Simulation summary

[r²SCAN] BiNbPd (I4/mmm): width of the hyperbolic frequency range = 0.00 eV, mean imaginary dielectric constant ε₂ due to interband transitions at wavelengths of 800 to 2500 nm = 32
[r²SCAN+rVV10] La2YSe3 (P-3m1): width of the hyperbolic frequency range = 0.00 eV, mean imaginary dielectric constant ε₂ due to interband transitions at wavelengths of 800 to 2500 nm = 4.1
[r²SCAN] AlBaPt2Sn (P2_1/m): width of the hyperbolic frequency range = 0.00 eV, mean imaginary dielectric constant ε₂ due to interband transitions at wavelengths of 800 to 2500 nm = 37
[r²SCAN] Sc5Au2Si2 (Cmce): width of the hyperbolic frequency range = 0.00 eV, mean imaginary dielectric constant ε₂ due to interband transitions at wavelengths of 800 to 2500 nm = 36
[r²SCAN] Sc4Cu2In5 (P2/m): width of the hyperbolic frequency range = 0.00 eV, mean imaginary dielectric constant ε₂ due to interband transitions at wavelengths of 800 to 2500 nm = 37
[r²SCAN+rVV10] La3Se4Y (Cmmm): width of the hyperbolic frequency range = 0.00 eV, mean imaginary dielectric constant ε₂ due to interband transitions at wavelengths of 800 to 2500 nm = 4.0
[r²SCAN+U] C2KNiO6 (R-3): width of the hyperbolic frequency range = 0.00 eV, mean imaginary dielectric constant ε₂ due to interband transitions at wavelengths of 800 to 2500 nm = 1.8
[r²SCAN] CuMnS2 (I-42d): width of the hyperbolic frequency range = 0.00 eV, mean imaginary dielectric constant ε₂ due to interband transitions at wavelengths of 800 to 2500 nm = 3.2
[r²SCAN] CuSrZn6 (P4/mmm): width of the hyperbolic frequency range = 0.00 eV, mean imaginary dielectric constant ε₂ due to interband transitions at wavelengths of 800 to 2500 nm = 48
[r²SCAN] Ag2Ca4Ga (R-3m): width of the hyperbolic frequency range = 0.00 eV, mean imaginary dielectric constant ε₂ due to interband transitions at wavelengths of 800 to 2500 nm = 42
[r²SCAN] CrNi9Ge2 (P4/mmm): width of the hyperbolic frequency range = 0.00 eV, mean imaginary dielectric constant ε₂ due to interband transitions at wavelengths of 800 to 2500 nm = 61
[r²SCAN] Ca4SnTl3 (P4/mmm): width of the hyperbolic frequency range = 0.00 eV, mean imaginary dielectric constant ε₂ due to interband transitions at wavelengths of 800 to 2500 nm = 23
[r²SCAN+rVV10] AgSb4Y2 (P-4m2): width of the hyperbolic frequency range = 0.00 eV, mean imaginary dielectric constant ε₂ due to interband transitions at wavelengths of 800 to 2500 nm = 22
[r²SCAN] Ta8Mo (I4/mmm): width of the hyperbolic frequency range = 0.00 eV, mean imaginary dielectric constant ε₂ due to interband transitions at wavelengths of 800 to 2500 nm = 27
[r²SCAN] Ag8In2Zn3 (P2/m): width of the hyperbolic frequency range = 0.00 eV, mean imaginary dielectric constant ε₂ due to interband transitions at wavelengths of 800 to 2500 nm = 58
[r²SCAN] Ca3Ni4Zn2 (C2/m): width of the hyperbolic frequency range = 0.00 eV, mean imaginary dielectric constant ε₂ due to interband transitions at wavelengths of 800 to 2500 nm = 27
[r²SCAN] Ca6SnTl5 (Cmmm): width of the hyperbolic frequency range = 0.00 eV, mean imaginary dielectric constant ε₂ due to interband transitions at wavelengths of 800 to 2500 nm = 25
[r²SCAN] B4HfTa (P6/mmm): width of the hyperbolic frequency range = 0.00 eV, mean imaginary dielectric constant ε₂ due to interband transitions at wavelengths of 800 to 2500 nm = 25
[r²SCAN] AgAu2BaGa (I-4m2): width of the hyperbolic frequency range = 0.00 eV, mean imaginary dielectric constant ε₂ due to interband transitions at wavelengths of 800 to 2500 nm = 33
[r²SCAN] AlNi5Zn2 (I4/mmm): width of the hyperbolic frequency range = 0.00 eV, mean imaginary dielectric constant ε₂ due to interband transitions at wavelengths of 800 to 2500 nm = 47
[r²SCAN] Ag4La3O2P4 (I4/mmm): width of the hyperbolic frequency range = 0.13 eV, mean imaginary dielectric constant ε₂ due to interband transitions at wavelengths of 800 to 2500 nm = 9.1
[r²SCAN] Sc6PSe3S2 (C2/m): width of the hyperbolic frequency range = 0.39 eV, mean imaginary dielectric constant ε₂ due to interband transitions at wavelengths of 800 to 2500 nm = 17
[r²SCAN] Ir5Sc4Ta (P4/mmm): width of the hyperbolic frequency range = 0.00 eV, mean imaginary dielectric constant ε₂ due to interband transitions at wavelengths of 800 to 2500 nm = 39
[r²SCAN] Ca2Ir3PtSn4 (P-4m2): width of the hyperbolic frequency range = 0.00 eV, mean imaginary dielectric constant ε₂ due to interband transitions at wavelengths of 800 to 2500 nm = 46